Computed values

[r2SCAN] YCo2Si2 in #139: E_f = -0.76 eV/atom
[r2SCAN] Ba2CuIn3 in #8: zz component of the Cu electric-field-gradient tensor in its principal axis system = 2.19 ×10²¹ V/m², η_Q(Cu) = 0.25, modulus of the copper nuclear quadrupole coupling e²Qq/h = 11.7 MHz, highest zero-field quadrupole resonance frequency of the Cu nuclei = 5.89 MHz